First-principles data

According to ωB97X-D3(BJ), gaseous Se(CF3) (name: (trifluoromethyl)selenium) has a Hirshfeld charge on the Se atom of 0.07 e, a Hirshfeld charge on the trifluoromethyl ligand of -0.07 e, a Hirshfeld spin population on the Se atom of 0.94 and a Hirshfeld spin population on the trifluoromethyl ligand of 0.06. According to ωB97X-D3(BJ), gaseous SeI2⁻ (doublet, anion of: selenium diiodide) has a Hirshfeld charge on the Se atom of -0.23 e, a Hirshfeld charge on each I atom of -0.38 e, a Hirshfeld spin population on the Se atom of 0.56 and a Hirshfeld spin population on each I atom of 0.22. At the ωB97X-D3(BJ) level, gaseous SeF2⁻ (doublet, anion of: selenium difluoride) shows a Hirshfeld charge on the Se atom of -0.16 e, a Hirshfeld charge on each F atom of -0.42 e, a Hirshfeld spin population on the Se atom of 0.86 and a Hirshfeld spin population on each F atom of 0.07. According to ωB97X-D3(BJ), gaseous Se(OH)(OiPr)⁺ (doublet, cation of: hydroxo(isopropoxo)selenium) (remark: the ion is at best metastable) has a Hirshfeld charge on the Se atom of 0.69 e, a Hirshfeld charge on the hydroxo ligand of 0.07 e, a Hirshfeld charge on the isopropoxo ligand of 0.24 e, a Hirshfeld spin population on the Se atom of 0.65, a Hirshfeld spin population on the hydroxo ligand of 0.14 and a Hirshfeld spin population on the isopropoxo ligand of 0.21. According to ωB97X-D3(BJ), gaseous Se(OH)(OEt) (name: ethoxo(hydroxo)selenium) has a Hirshfeld charge on the Se atom of 0.21 e, a Hirshfeld charge on the hydroxo ligand of -0.10 e and a Hirshfeld charge on the ethoxo ligand of -0.11 e. At the ωB97X-D3(BJ) level, gaseous SeHI (name: hydridoiodoselenium) shows a Hirshfeld charge on the Se atom of -0.02 e, a Hirshfeld charge on the H atom of 0.05 e and a Hirshfeld charge on the I atom of -0.03 e. According to ωB97X-D3(BJ), gaseous SeO2Br2⁻ (doublet, anion of: dibromodioxoselenium) has a Hirshfeld charge on the Se atom of 0.47 e, a Hirshfeld charge on each O atom of -0.40 e, a Hirshfeld charge on each Br atom of -0.34 e, a Hirshfeld spin population on the Se atom of 0.19, a Hirshfeld spin population on each O atom of 0.07 and a Hirshfeld spin population on each Br atom of 0.34. According to ωB97X-D3(BJ), gaseous SeO2Cl (name: chlorodioxoselenium) has a Hirshfeld charge on the Se atom of 0.61 e, a Hirshfeld charge on each O atom of -0.28 e, a Hirshfeld charge on the Cl atom of -0.05 e, a Hirshfeld spin population on the Se atom of 0.27, a Hirshfeld spin population on each O atom of 0.29 and a Hirshfeld spin population on the Cl atom of 0.16. According to ωB97X-D3(BJ), gaseous Se(CF3)Cl⁺ (doublet, cation of: chloro(trifluoromethyl)selenium) has a Hirshfeld charge on the Se atom of 0.57 e, a Hirshfeld charge on the trifluoromethyl ligand of 0.21 e, a Hirshfeld charge on the Cl atom of 0.21 e, a Hirshfeld spin population on the Se atom of 0.75, a Hirshfeld spin population on the trifluoromethyl ligand of 0.03 and a Hirshfeld spin population on the Cl atom of 0.23.